Task: estimate the r²SCAN+rVV10 result for 1,2,4-triazole adsorbed on bare θ-TaN(0001), ending in Ta (intact molecule, surface coverage 1.12 nm^-2) (remark: the surface is metastable, as it has a lower form).
Answer: shortest bond length between an C atom of the adsorbate and an Ta atom of the surface 2.19 angstrom, shortest bond length between an N atom of the adsorbate and an Ta atom of the surface 2.16 angstrom, largest Δr(C–N) upon adsorption 0.137 angstrom, largest-magnitude change in N-N bond length on adsorption (signed) 0.132 angstrom and largest Δr(C–H) upon adsorption 0.030 angstrom